First-principles data

amorphous InGaZnO4 surface with 6.9 OH groups per nm², band of the O-H stretch of weakly hydrogen-bonded OH bonded to two Zn (one mode per cell) at the reacting site before the step O-HfCl3* + H2O → O-HfCl2(OH)* + HCl (earlier: HfCl4 binds at O-H and loses Cl as HCl), computational cell 1.2 nm² in area; rev-vdW-DF2 (remark: such values missed their lab check in r2SCAN+rVV10; one small patch, and a learned potential made the glass; other bonds also changed, which the equation doesn't show); harmonic wavenumber 3583 cm-1
gallium arsenide, Ga antisite on the As site next to a N-for-As substitution, charge -2, Cs symmetry, local vibrational mode: the highest of 3; RPBE at r2SCAN's lattice; harmonic wavenumber (64-site cell, one k-point) 480 cm-1
gallium nitride, In-for-Ga substitution next to F at an interstitial site, charge -1, Cs symmetry, local vibrational mode: the 3rd highest of 7 found about its light atoms, mostly of atoms other than the defect's F; r2SCAN (remark: further local modes may be missing); harmonic wavenumber 794 cm-1; harmonic wavenumber (¹⁵N in place of ¹⁴N at an N 2.32 Å from the defect's F) 773 cm-1
β-Si3N4(0001) with NH2 and NH coverages of 6.0 and 6.0 nm⁻², band of the bend of NH bonded to two Si (one mode per cell) at the reacting site after the step N-HfCl3* + N2H4 → N-HfCl2(NHNH2)* + HCl (earlier: HfCl4 binds at N-H and loses Cl as HCl), computational cell 1.5 nm² in area; rev-vdW-DF2 (remark: such values missed their lab check in r2SCAN+rVV10; the product may have lower forms); harmonic wavenumber 1143 cm-1
otherwise H-terminated Si(110), band of the Si-H stretch of SiH bonded to three Si (2 modes per cell) beside the reacting site before the step Ga(CH3)3(g) → Ga(CH3)2* + CH3* (at two bonded surface atoms (bare Si and bare Si)), computational cell 1.3 nm² in area; PBEsol; harmonic wavenumber (intensity-weighted mean) 2089 cm-1
zinc-blende CdTe [F-43m], vacancy of Cd next to interstitial H, charge -1, C3v symmetry, local vibrational mode: the 2nd highest of 2, a bend or wag of H across its bond to Te, 2-fold degenerate; RPBE at r2SCAN's lattice; harmonic wavenumber (64-site cell, one k-point) 355 cm-1
monoclinic hafnium oxide, Si-for-Hf substitution next to a Hf vacancy, charge -3, C1 symmetry, local vibrational mode: the 2nd highest of 3, mainly a stretch of O-Si; r2SCAN (remark: its lab check passed, but had no case like this); harmonic wavenumber 1018 cm-1; harmonic wavenumber (³⁰Si in place of ²⁸Si at the defect's Si) 1011 cm-1; harmonic wavenumber (¹⁸O in place of ¹⁶O at an O 1.59 Å from the defect's Si) 983 cm-1
indium phosphide, P self-interstitial, charge -1, C2 symmetry, further mode above the host's phonon bands: the 3rd highest of 3, largest on a P with 4 In as neighbours; r2SCAN (remark: may depend on the cell's size and k-points); harmonic wavenumber 351 cm-1
α-cristobalite SiO2(101) slab bearing 4.9 single silanols (≡Si-OH) per square nanometer of surface, band of the O-H stretch of weakly hydrogen-bonded OH bonded to Si (one mode per cell) at the reacting site before the step O-MoCl4* + H2O → O-MoCl3(OH)* + HCl (earlier: MoCl5 binds at O-H and loses Cl as HCl), computational cell 1.6 nm² in area; PBEsol (remark: such values missed their lab check in r2SCAN+rVV10); harmonic wavenumber 3494 cm-1
bare (110)-oriented W, band of the Mo-O stretch of O bonded to Mo and W (one mode per cell) at the reacting site after the step MoOCl4 → MoOCl3* + Cl*, computational cell 1.1 nm² in area; PBEsol (remark: such values missed their lab check in r2SCAN+rVV10; the product may have lower forms); harmonic wavenumber 469 cm-1
bare (0001)-oriented Ru, band of the antisymmetric deformation of CH3 bonded to Ru and Si (the lower in wavenumber of 2 such; 2 modes per cell) at the reacting site after the step SiHMe3 → SiMe3* + H*, computational cell 1.0 nm² in area; PBEsol (remark: such values missed their lab check in r2SCAN+rVV10; the product may have lower forms); harmonic wavenumber (intensity-weighted mean) 1224 cm-1
bare (110)-oriented Mo, band of the antisymmetric C-H stretch of CH3 bonded to Ga (2 modes per cell) at the reacting site after the step GaMe3 → GaMe2* + Me*, computational cell 1.1 nm² in area; PBEsol (remark: such values missed their lab check in r2SCAN+rVV10; the product may have lower forms); harmonic wavenumber (intensity-weighted mean) 3070 cm-1
Ir(111) with 0.25 ML of O in fcc hollows, (2×2), band of the symmetric C-H stretch of CH2 bonded to C and Ir (one mode per cell) at the reacting site after the step Pt(MeCp)Me3 → C9H15Pt* + H* (Pt(MeCp)Me3 dissociates at a C-H bond of the ring's methyl), computational cell 1.0 nm² in area; r2SCAN+rVV10 (remark: such values missed their lab check in r2SCAN+rVV10; the product may have lower forms); harmonic wavenumber 3041 cm-1; anharmonic wavenumber (Morse estimate) 2908 cm-1; harmonic wavenumber with D in place of H 2208 cm-1
aluminum arsenide, C-for-As substitution next to H at an interstitial site, charge 0, C3v symmetry, local vibrational mode: the 2nd highest of 9, 2-fold degenerate; HSE06 at r2SCAN's lattice; harmonic wavenumber (64-site cell, one k-point) 716 cm-1
BN [F-43m], interstitial B, charge +1, D2d symmetry, local vibrational mode: the 2nd highest of 2, degenerate; RPBE at r2SCAN's lattice; harmonic wavenumber 1399 cm-1
CuAu-I ordered InGaAs2 [P-4m2], Be-for-Ga substitution next to a Te-for-As substitution, In and Ga in alternate (001) planes (the real alloy is mostly random), charge 0, Cs symmetry, local vibrational mode: the 2nd highest of 3; RPBE at r2SCAN's lattice; harmonic wavenumber (64-site cell, one k-point) 473 cm-1
4H-silicon carbide [P6_3mc], Mg-for-Si substitution next to F at an interstitial site, 4H polytype, charge 0, Cs symmetry, local vibrational mode: the 6th highest of 6, in a phonon gap; r2SCAN (remark: its lab check passed, but had no case like this); harmonic wavenumber 666 cm-1; harmonic wavenumber (²⁶Mg in place of ²⁴Mg at the defect's Mg) 660 cm-1; harmonic wavenumber (¹³C in place of ¹²C at a C 1.45 Å from the defect's F) 658 cm-1
(0001)-oriented hexagonal La2O3 with a hydroxylated surface (OH coverage: 10.0 nm⁻²), band of the bend of OH bonded to three La (the 3rd highest in wavenumber of 3 such; 2 modes per cell) at the reacting site before the step O-HfCl3* + H2O → O-HfCl2(OH)* + HCl (earlier: HfCl4 binds at O-H and loses Cl as HCl), computational cell 1.2 nm² in area; r2SCAN+rVV10 (remark: such values missed their lab check in r2SCAN+rVV10; one of several forms of this termination; less sure, as it couples to atoms that were held); harmonic wavenumber (intensity-weighted mean) 577 cm-1; harmonic wavenumber with D in place of H 424 cm-1
zinc telluride, P-for-Te substitution, charge -1, Td symmetry, local vibrational mode: the highest of 2, 3-fold degenerate; RPBE at r2SCAN's lattice; harmonic wavenumber (64-site cell, one k-point) 342 cm-1
bare (111)-oriented Rh, band of the up-and-down vibration of H bonded to three Rh (one mode per cell) at the reacting site before the step Et* + H* → C2H6 (earlier: C2H6 dissociates at a bond to H), computational cell 1.0 nm² in area; PBEsol (remark: such values missed their lab check in r2SCAN+rVV10); harmonic wavenumber 1137 cm-1
rhombohedral lanthanum aluminate [R-3c], N-for-O substitution next to a La vacancy, charge +1, C1 symmetry, local vibrational mode: the 2nd highest of 2 found about its light atoms, an asymmetric O-N-O stretch; HSE06 at r2SCAN's lattice (remark: its lab check passed, but had no case like this); harmonic wavenumber 965 cm-1
2H-WS2 [P63/mmc], vacancy of S next to interstitial H, 2H polytype, at the measured lattice, charge -1, C3v symmetry, local vibrational mode: the 2nd highest of 2, 2-fold degenerate; HSE06 (remark: the ground state's spin is unsure); harmonic wavenumber 472 cm-1
HZO [Pc], C-for-O substitution next to a Si-for-Hf substitution, polar orthorhombic phase, Hf and Zr in alternate (001) planes, charge -2, at a 4-fold site of O, C1 symmetry, local vibrational mode: the 3rd highest of 3; HSE06 at r2SCAN's lattice (remark: its lab check passed, but had no case like this; the structure may be metastable in r2SCAN; may lie within the host's longitudinal optical band); harmonic wavenumber 804 cm-1
wurtzite ZnO [P63mc], Si on Zn's site next to a vacancy of Zn, charge 0, C1 symmetry, local vibrational mode: the 4th highest of 5 found about its light atoms, mostly of atoms other than the defect's Si; r2SCAN (remark: its lab check passed, but had no case like this; further local modes may be missing); harmonic wavenumber 776 cm-1; harmonic wavenumber (³⁰Si in place of ²⁸Si at the defect's Si) 774 cm-1